When an In atom (neighbours O at 2.14, 2.14, 2.15, 2.18 and 2.24 Å; nearest metal Zn at 3.08 Å; 2.29 Å from the defect) at an O vacancy (charge +1; the missing O was bonded to 2 In, 1 Ga and 1 Zn; nearest metals Ga at 1.9 Å, Zn at 2.0 Å, In at 2.2 Å, In at 2.3 Å and In at 3.7 Å) in amorphous InGaZnO4 quenched at 270 K/ps is calculated with LAK on r2SCAN geometries (remark: a learned potential made the glass; it may ionize in a larger cell; this form is never the stable one in HSE06), the atomic s spin population ρ_s in the PAW sphere is 0.024 electrons, the p spin population ρ_p inside the atom's PAW sphere is 0.007 electrons and the d-orbital spin population in the atom's PAW sphere is 0.003 electrons. We ran HSE06-D3(BJ)//r2SCAN+rVV10 on the reaction O-H* + Ru(dmpd)2 → O-Ru(dmpd)* + Hdmpd (Ru(dmpd)2 = bis(2,4-dimethylpentadienyl)ruthenium) at a full inhibitor layer of acetic acid (bound by AcOH + OH* → C2H3O2* + H2O; 3.4 per nm²), less one molecule per cell, on amorphous SiO2 film surface with an areal OH density of 4.1/nm² (1.45 nm² cell) (remark: not checked against measurements; a spectator ligand has slipped on or left its metal; one patch of a glass that a learned potential made; the slab has a lower form) and found that its reaction energy from the separated reactants to the adsorbed products is 0.50 eV. When a free-standing (110) film of 8 cation layers cut from polar orthorhombic (Pca21) HfO2 (polar axis c, with 1 NH3 taken up on each face per 36 Å² cell) is calculated with one-shot HSE06 on r2SCAN+rVV10 orbitals and geometries (remark: not checked against measurements; sensitive to the arrangement of H; the k-mesh can miss a band edge), the mean ionization potential (IP) of the top and bottom surfaces is 6.43 eV, the electron affinity averaged over both surfaces is 1.10 eV and the theoretical electronic band gap (counting any surface states) is 5.3 eV. We ran PBEsol + Landauer transport on the H-decorated (21-31) twin boundary of hcp-Ru (interstitial, 1.07 solute atoms per nm²) (remark: the same calculation in r2SCAN missed its lab check on pure metals' clean boundaries; may not be converged) and found that its solute contribution to the specific grain boundary resistance is 0.001 fΩ m², its resistance–area product (RA) is 0.768 fΩ m², its mean electron reflection probability is 53.7 % and its Landauer conductance per unit area is 0.6992 ×10¹⁵ S/m². We ran r2SCAN+rVV10//rev-vdW-DF2 on the surface reaction SiH3N(CH3)2_ads → N(CH3)2_ads + SiH3_ads over Mo(110) (remark: the same calculation in rev-vdW-DF2 missed its lab check; it probably has a faster way to split) and found that its E_a from the adsorbed reactant is 0.53 eV and its TS energy vs. gas-phase reactant is -2.81 eV. We ran ωB97M-V//r2SCAN+rVV10 with a CCSD(T) cluster correction on the reaction Cl* + H* → HCl(g) (recombinative desorption; both atoms leave one Si atom) with both atoms from the first of two neighbouring top atoms that aren't dimerised (SiH-Cl and SiH-H) on 2×1-reconstructed Si(001), otherwise H-terminated (2.36 nm² cell) (remark: r2SCAN+rVV10 missed its lab check on barriers) and found that its energy barrier is 2.96 eV and its reverse barrier height with respect to the products in their adsorbed state is 0.58 eV.